Calculated properties

Compound  Space group  Case  Theory  Surface formation energy [J/m2]
ordered Cd₀.₅Zn₀.₅S₀.₅Se₀.₅ (112̄0) surface  R3m  8.1-Å-thick slab  Stillinger-Weber (force field)  0.93